Computed values

r2SCAN run on indium gallium nitride In3GaN4 (No. 156), on the lattice of In3ScN4 finished: average nearest-neighbor distance = 2.107 Å, mean Ga-site bond distance (CN = 4) = 2.075 Å
PBE run on Si3C5, sheet, +0.8% biaxial strain in its plane finished: average nearest-neighbor distance = 1.598 Å, thickness excluding van der Waals radii = 3.183 Å, shortest center-to-vertex distance in the C coordination polyhedron = 1.374 Å, maximum first-shell C–neighbour separation r_max = 1.744 Å
PBEsol run on monoclinic GaAlO3 (No. 12), +3.6% shear strain between [010] and [001] finished: average nearest-neighbor distance = 1.805 Å, shortest center-to-vertex distance in the Ga coordination polyhedron = 1.923 Å, maximum first-shell Ga–neighbour separation r_max = 2.121 Å
r²SCAN+D3(BJ) run on niobium molybdenum selenide NbMo3Se8 (No. 25), +3% uniaxial strain along [001], other dimensions held finished: average nearest-neighbor distance = 2.545 Å, shortest center-to-vertex distance in the Nb coordination polyhedron = 2.567 Å, maximum first-shell Nb–neighbour separation r_max = 2.603 Å
r2SCAN run on GeSb2Te4, ultrathin sheet, +0.5% uniaxial strain in its plane, at right angles to a shortest lattice vector finished: average nearest-neighbor distance = 2.971 Å, thickness excluding van der Waals radii = 11.11 Å, shortest center-to-vertex distance in the Te coordination polyhedron = 2.817 Å, maximum first-shell Te–neighbour separation r_max = 3.330 Å, resulting in-plane strain in the transverse direction = -0.113 %
PBEsol run on K-Cd-Bi compound KCdBi (No. 129), on the lattice of KMgBi finished: average nearest-neighbor distance = 3.212 Å, mean Cd-site bond distance (CN = 4) = 3.026 Å
PBEsol run on AsSb3Se3Te3, sheet finished: average nearest-neighbor distance = 2.798 Å, thickness excluding van der Waals radii = 7.224 Å, length of lattice vector a = 4.046 Å, length of lattice vector b = 7.020 Å, mean As-site bond distance (CN = 6) = 2.841 Å
PBE+D3(BJ) run on Sn2S3Te (No. 156), +2.4% biaxial strain in the (0001) plane, other dimensions held finished: average nearest-neighbor distance = 2.685 Å, shortest center-to-vertex distance in the Sn coordination polyhedron = 2.628 Å, maximum first-shell Sn–neighbour separation r_max = 2.931 Å
PBE+D3(BJ) run on SiGeF8 (No. 12) finished: average nearest-neighbor distance = 1.724 Å, length of lattice vector b = 3.732 Å, mean Si-site bond distance (CN = 6) = 1.750 Å
r2SCAN run on strontium ruthenium tantalum oxide Sr2RuTaO6 (No. 123), +1.6% biaxial strain in the (001) plane, other dimensions held finished: average nearest-neighbor distance = 2.138 Å, shortest center-to-vertex distance in the Sr coordination polyhedron = 2.694 Å, maximum first-shell Sr–neighbour separation r_max = 3.015 Å
PBEsol run on strontium hafnium titanium oxide Sr3HfTiO7 (No. 107), +2.4% uniaxial strain along [100], other dimensions held finished: average nearest-neighbor distance = 2.131 Å, shortest center-to-vertex distance in the Ti coordination polyhedron = 1.909 Å, maximum first-shell Ti–neighbour separation r_max = 2.052 Å
PBEsol run on Ru3Pt (Pmm2), +1.6% uniaxial strain along [010], other dimensions held finished: average nearest-neighbor distance = 2.675 Å, shortest center-to-vertex distance in the Ru coordination polyhedron = 2.670 Å, maximum first-shell Ru–neighbour separation r_max = 2.754 Å